DFT results

Crystal & Theory & Remark & Result \\
\hline
TlF3(010) on top of NdBO3(011) & r2SCAN+rVV10 & - & work of separation 0.866 J/m²; shortest distance across 2.48 Å; interface dipole 2.67 eV \\
P-3m1 Ho2O2Se(0001) on P-421m BaSe3(100), fit 2 & r2SCAN+rVV10 & - & work of separation 0.343 J/m²; shortest distance across 2.55 Å; interface dipole -0.154 eV \\
Pt(111) on top of Sr3P4(010) & r2SCAN+rVV10 & this method failed a lab check: work of separation & work of separation 2.24 J/m² \\
BaPdS2(010) on top of OsSb2(010) & r2SCAN+rVV10 & - & work of separation 0.423 J/m²; shortest distance across 2.70 Å; interface dipole -1.53 eV \\
CuPN2(110) on top of AlInAs2(112) [zincblende (110)] & r2SCAN+rVV10 & - & work of separation 1.10 J/m²; shortest distance across 1.93 Å; interface dipole 0.246 eV \\
F-43m CdTe(110) on Fm-3m BaO(100) & r2SCAN+rVV10 & - & work of separation 0.458 J/m²; shortest distance across 2.18 Å; interface dipole 2.02 eV \\
CdTe(110) on top of K3AuO(110) & r2SCAN+rVV10 & - & work of separation 0.207 J/m²; shortest distance across 3.38 Å; interface dipole 1.86 eV \\
Mo2N(001) on top of NiSi(111) & r2SCAN+rVV10 & - & work of separation 3.38 J/m²; shortest distance across 1.85 Å; contact potential -0.930 eV \\
Ge(100) on top of MgO(100) & r2SCAN+rVV10 & - & work of separation 0.866 J/m²; shortest distance across 2.30 Å; interface dipole 1.79 eV \\
Zn2V2O7(110) on top of BaMoO4(101) & r2SCAN+rVV10 & - & work of separation 0.657 J/m²; shortest distance across 1.95 Å; interface dipole 2.04 eV \\
Nb6C5(021) on top of Cu(100), coincidence cell 4 & r2SCAN+rVV10 & - & work of separation 2.97 J/m²; shortest distance across 1.94 Å; contact potential -1.18 eV \\
InSb(110) on top of trigonal Si3N4(10-10) & r2SCAN+rVV10 & - & work of separation 1.39 J/m²; shortest distance across 2.08 Å; interface dipole -0.158 eV \\
Pnma Pt3Ge2(001) on I41/amd CaCrO4(100) & r2SCAN+rVV10 & this method failed a lab check: work of separation & work of separation 0.559 J/m² \\
Al(100) on top of Nb3B2(100) & r2SCAN+rVV10 & - & work of separation 4.11 J/m²; shortest distance across 2.21 Å; contact potential 0.904 eV \\
Li(100) on top of Ni3Si(100), coincidence cell 2 & r2SCAN+rVV10 & - & work of separation 2.74 J/m²; shortest distance across 2.40 Å; contact potential -1.94 eV \\
TiN(100) on top of CaCN2(01-12) & r2SCAN+rVV10 & this method failed a lab check: work of separation & work of separation 0.704 J/m² \\
Na2PtO2(001) on top of CuInS2(110) & r2SCAN+rVV10 & - & work of separation 0.532 J/m²; shortest distance across 2.16 Å; interface dipole -1.58 eV \\
I-42d MgGeAs2(110) on F-43m AlAs(110) & r2SCAN+rVV10 & - & work of separation 1.70 J/m²; shortest distance across 2.41 Å; interface dipole -0.205 eV \\
CaAgAs(10-10) on top of rhombohedral Al2O3(0001) & r2SCAN+rVV10 & - & work of separation 1.74 J/m²; shortest distance across 2.31 Å; interface dipole 0.271 eV \\
CaZn2P2(10-11) on top of KBiS2(10-11) & r2SCAN+rVV10 & - & work of separation 0.587 J/m²; shortest distance across 2.81 Å; interface dipole 0.470 eV \\
CsH(100) on top of RbO(001), coincidence cell 2 & r2SCAN+rVV10 & - & work of separation 0.121 J/m²; shortest distance across 2.95 Å; interface dipole -0.469 eV \\
cubic CdS(110) on top of K3AuO(110) & r2SCAN+rVV10 & - & work of separation 0.573 J/m²; shortest distance across 2.08 Å; interface dipole 2.91 eV \\
InN(0001)B on top of Li2CeN2(0001), coincidence cell 2 & r2SCAN+rVV10 & - & work of separation 1.84 J/m²; shortest distance across 2.01 Å; interface dipole 1.14 eV \\
BaMg2As2(0001) on top of CaZn2P2(0001) & r2SCAN+rVV10 & - & work of separation 0.923 J/m²; shortest distance across 2.61 Å; interface dipole -0.728 eV \\